Computed values

hydroxylated α-Al2O3(0001), with 15.3 bridging OH per nm², band of the skeletal bend at CH bonded to two C (the 3rd highest in wavenumber of 4 such; one mode per cell) at the reacting site after the step O-H* + SiPh(OMe)3 → O-SiPh(OMe)2* + MeOH, 1.4 nm² cell by r2SCAN+rVV10 (remark: such values missed their lab check in r2SCAN+rVV10; the product may have lower forms) => ν̃_harm 632 cm-1, harmonic frequency ω of the deuterated analog (D for H) 604 cm-1
the aqueous cleavage of the B-O bond of B(OH)F-OSi(OH)3 (a cluster model of borosilicate glass) by water (helped by H3PO4), 3 further explicit waters, etchant at 1 mol/L, associative path by PBE0-D3(BJ)/SMD//B3LYP-D4 (remark: this method missed its lab check; no saddle was found, so a constrained structure stands in for it) => G_rel of the 4th TS (B–O bond-breaking step, 25 °C, separated reactants as reference) 36.4 kJ mol⁻¹
HfZrO4 (Pc), Sr on Hf's site next to interstitial H, polar orthorhombic phase, Hf and Zr in alternate (001) planes, charge -3, atom: O with 2 Zr at 2.04 to 2.23 Å, 1 Hf at 2.12 Å, 1 Sr at 2.36 Å and 2 O at 2.38 to 2.39 Å, 2.3 Å from the defect by r²SCAN => O Bader charge q (ground state) -1.32 e, Bader charge difference Δq of O (defective minus pristine crystal) 0.00 e
interstitially incorporated Sn in amorphous In2O3, EF at midgap by r²SCAN (remark: not checked against measurements; a learned potential made the glass; the cell was lower at charge +3, which isn't counted) => preferred charge state 4 e
amorphous In-Ga-Zn oxide (In:Ga:Zn = 2:3:1), O atom (bonded to 3 Ga; 3.05 Å from the defect) at an O vacancy with one H 2.9 Å away (charge -1; as H on metal; the missing O was bonded to 1 In and 2 Ga; the metals nearest to the vacant site are Ga at 1.4 Å, Ga at 1.6 Å, In at 2.2 Å, Ga at 2.8 Å and Ga at 3.5 Å) by r²SCAN (remark: not checked against measurements; a learned potential made the glass; metals trap two of the electrons, and in HSE06 such forms are almost never as stable as charge +1; without the cell's charged background, about 0.2 eV higher per unit of positive charge; with the core hole its sign may differ) => O 1s XPS binding energy shift (initial-state approximation) referenced to the mean of all O sites in the defect-free film 0.51 eV, O 1s binding energy shift without final-state effects, relative to the same atom in the absence of the defect -0.34 eV
amorphous ternary oxide containing gallium and zinc in a mole ratio of 1 to 1, O atom (bonded to 1 Ga and 2 Zn; 3.12 Å from the defect) at an O vacancy (charge +2; the missing O was bonded to 2 Ga and 1 Zn; nearest metals Ga at 1.8 Å, Zn at 2.5 Å, Ga at 2.6 Å, Ga at 2.7 Å and Ga at 3.4 Å) by r²SCAN (remark: such values missed their lab check; a learned potential made the glass; includes a lasting rearrangement of the glass; the sign means little, as η is near 1) => C_Q(¹⁷O) -4.02 MHz, asymmetry parameter of the nuclear quadrupole interaction 0.94
amorphous ternary oxide containing indium and gallium in a mole ratio of 1 to 1, H atom (neighbours Ga at 1.63 Å (which has 3 O), In at 1.99 Å (4 O); nearest O at 2.45 and 2.65 Å) at an O vacancy holding one H (charge 0; as H on metal; the missing O was bonded to 1 In and 2 Ga; nearest metals In at 2.1 Å, Ga at 2.1 Å, Ga at 2.2 Å, Ga at 3.1 Å and In at 3.4 Å) by HSE06 on r2SCAN geometries (remark: not checked against measurements; a learned potential made the glass; this form is never the stable one in HSE06) => A_iso(¹H) 19.6 MHz, A_min(¹H) (hyperfine principal value of smallest magnitude) 17.1 MHz, ¹H hyperfine coupling tensor principal component (intermediate in magnitude) 17.7 MHz, largest-magnitude principal value of the ¹H hyperfine tensor 24.1 MHz
diffusion of the pair of substitutional Si and a vacancy on Al sites in bulk Al3Sc by GGA-PBEsol (remark: the same calculation in r2SCAN missed its lab check) => Em 1.06 eV
adsorbed Si2H6 on the silicon-terminated (111) surface of NiSi2 already bearing 7.8 CO per square nanometer, 1.15 nm² of surface per periodic cell by rev-vdW-DF2 (remark: the surface itself rearranges; the layer rearranges into a lower form than its reference; the layer has a lower arrangement that the search missed; the layer is metastable) => maximum Si–H bond distance in the adsorbate 1.50 Å, intramolecular Si–Si bond length of the adsorbed species 2.35 Å
monoclinic ZrO2 (P21/c), interstitial O, net spin 1 μB at charge +1 and 0 μB at charge 0 by DD-r2SCAN (remark: one charge is never the lowest (negative U); from an extrapolated curve; such values missed their lab check) => reorganisation energy λ for q = +1, starting at the q = 0 equilibrium geometry 1.36 eV
amorphous multicomponent oxide with In, Ga and Zn cations in a mole ratio of 3:1:1, Ga atom (with a share of the trapped electrons; neighbours O at 1.84, 1.87 and 1.87 Å; nearest metal In at 2.60 Å; 3.5 Å from the defect) at an O vacancy holding one H (charge -1; as H on metal; the missing O was bonded to 4 In; nearest metals In at 2.2 Å, In at 2.3 Å, In at 2.5 Å, In at 2.6 Å and Ga at 3.5 Å) by HSE06 ΔSCF on r2SCAN geometries (remark: not checked against measurements; a learned potential made the glass; it may ionize in a larger cell; metals trap two of the electrons, and in HSE06 such forms are almost never as stable as charge +1; without the cell's charged background, about 0.2 eV higher per unit of positive charge) => Ga 2p core-level shift (CLS) from the mean Ga binding energy in the pristine film -0.39 eV
C2H4 adsorbed on bare β-Ga2O3(010), coverage 0.73 per nm², intact by r2SCAN+rVV10 (remark: the surface is metastable, as it has a lower form; a bond of the surface opens) => adsorbate net charge from Bader analysis 0.23 e, ΔE_vac on adsorption -0.35 eV
amorphous In2O3, O atom (bonded to 4 In; 3.28 Å from the defect) at an O vacancy with one H 3.3 Å away (charge -1; as H on metal; the missing O was bonded to 3 In; the metals nearest to the vacant site are In at 1.4 Å, In at 1.9 Å, In at 2.3 Å, In at 3.1 Å and In at 3.8 Å) by r²SCAN (remark: such values missed their lab check; a learned potential made the glass; metals trap two of the electrons, and in HSE06 such forms are almost never as stable as charge +1) => C_Q(¹⁷O) 3.87 MHz, asymmetry parameter of the nuclear quadrupole interaction 0.66
reaction Ir(EtCp)(chd)* → Ir(cyclo[C(CHCH3)CHCHCHCH])(chd)* + H* on Ir(211) precovered with 7.7 NH per nm², 1.82 nm² cell, chd: 1,3-cyclohexadiene by rev-vdW-DF2 (remark: this method missed its lab check on clean surfaces' barriers; it binds differently on the clean surface; the clean surface's value is doubtful) => change in transition-state energy from the clean surface, with both energies relative to the gas 3.75 eV
amorphous In-Ga oxide (In:Ga = 1:5), O atom (neighbours Ga at 1.91 Å (which has 5 O), Ga at 2.02 Å (5 O), In at 2.05 Å (6 O), In at 2.23 Å (6 O)), defect-free, quenched sample 3, 1 eV broadening, energy scale calibrated to ZnO's measured peak by r2SCAN with half a core hole (remark: not checked against measurements; a learned potential made the glass) => absolute height of the 1st of 2 peaks in the oxygen K-edge absorption spectrum 0.99 Mb, σ_peak (O K-edge, 2nd of 2 peaks) 1.03 Mb
a (101) superlattice of rutile TiO2 and ZrO2, 2 and 2 cation planes in turn, stress-free, space group P21/c, the ideal rutile cell's axes by GGA-PBEsol (remark: not checked against measurements) => unit cell parameter a 4.720 Å, unit-cell edge length b 4.729 Å, unit-cell dimension c 3.098 Å, volume per f.u. 34.57 Å^3, greatest deviation of any interaxial angle from 90° 0.3 deg